With SCAN, we obtain for MgBi2O6 (space group C2/m) a volume of 13.7 Å³ per atom. Calculations on Pb4Zn2S3Se3 (space group C2/m) with r²SCAN yield a mean electron mass of 0.26 electron masses.